First-principles data

compound  symmetry  case  method  remark  bulk modulus B0 [GPa]  experimental value
RbGaAsH  P63mc  -  GGA-PBEsol  -  35  -
monoclinic Cs2S5  C2/m  -  PET-OMAD-S (machine-learned potential)  -  19  -
monoclinic CsBiH  C2/m  -  r²SCAN  -  9  -
tetragonal Cd4SnO5  I4/mmm  -  MACE-MPA-0 (machine-learned potential)  -  107  -
orthorhombic MgGeO3  Pnma  in the MgSiO3 lattice  MACE-MPA-0 (machine-learned potential)  -  313  unstrained MgGeO3 (perovskite, Pnma): bulk modulus 229 GPa
cubic Mn2RuIn  F-43m  -  MACE-MPA-0 (machine-learned potential)  -  119  -
orthorhombic Lu2ZnSi2  Immm  -  PET-OMat-S (machine-learned potential)  -  87  -
cubic TiO2  Fm-3m  -  r²SCAN  -  275  TiO2 (tetragonal): bulk modulus 210 GPa (single crystal, adiabatic, ultrasonic)
rhombohedral ScGaF6  R-3  -  GGA-PBEsol  -  16  -
hexagonal CrV2WN4  P-6m2  -  PET-OMat-S (machine-learned potential)  -  340  -
tetragonal CaPdAl6  P4/mmm  -  PET-OMAD-S (machine-learned potential)  -  73  -
rhombohedral HfZrTa2N4  R3m  -  PET-OMat-S (machine-learned potential)  -  273  -
ScGaInAlN4  Pm  -  r²SCAN  -  170  -
tetragonal InAlB2N4  I-42m  -  r²SCAN  -  245  -
tetragonal PrScSb  I4/mmm  -  PET-OMat-S (machine-learned potential)  -  63  -
B2AsBi  R3m  on the lattice of B2AsSb  GGA-PBEsol  -  139  -
orthorhombic HfS2  Pca2_1  -  PET-OMat-S (machine-learned potential)  -  98  HfS2 (P-3m1): bulk modulus 31.9 GPa
Pb3Mg2S4Se  R3m  -  MACE-MPA-0+D3(BJ) (machine-learned potential)  -  61  -
WTiS4  Cm  -  GFN1-xTB (tight binding)  doubtful: it relaxed to a cell whose proportions differ from the given one's by over 8%  51  -
trigonal Ir2Pt  P-3m1  -  PET-OMat-S (machine-learned potential)  -  298  -
monoclinic Ga3Al2N4Sb  Cm  -  PET-OMat-S (machine-learned potential)  -  123  -
monoclinic PtSeTe  C2/m  -  rVV10  -  52  -
tetragonal Mo4IrRhCu2  P4/mmm  -  GGA-PBEsol  -  268  -
monoclinic Cu5AuAgIn5  Cm  -  SevenNet-l3i5 (machine-learned potential)  -  72  -